| compound | space group | case | theory | remark | defect formation energy [eV] |
|---|---|---|---|---|---|
| gallium aluminum phosphide (Ga2AlP3) | Pm, No. 6 | V_Al^{0} (site 1 of 2), vs. pure elements, 24 atoms/cell | DFT-PBEsol | doubtful | 4.68 |
| lanthanum chromium aluminum germanide (La3CrAl3Ge2) | P31m, No. 157 | V_Ge^{0}, vs. pure elements, 27 atoms/cell | SevenNet-0 (machine-learned potential) | - | 1.56 |